With HSE06, we obtain for La on Hf's site in a stack of monoclinic HfO2(010) between TiN(001) electrodes (2.8 Å from the electrode's outer plane at interface 1, at a site bonded to 7 O, 9.4×10¹³ per cm²) (remark: one site in one model) a ΔN_Bader of the electrode due to the defect (positive for electrons gained) of -0.42 and a Bader effective charge of the La atom (negative = electrons gained) of 2.18 e.